Computed values

## Cd4TeSeS2 in I-42m
r2SCAN+rVV10 results
atomic volume: 28 Å^3/atom

## MgMoO3 in Pnma
HSE06 results
mean AM spin splitting at the HSE06 level: 0.007 eV

## rhombohedral NbCr4C3 (10-17) in R-3m
r2SCAN results
surface formation energy: 2.1 J m⁻²

## tetragonal Sr3WTe5 in I4/mcm
r2SCAN results
atomic volume: 35 Å^3/atom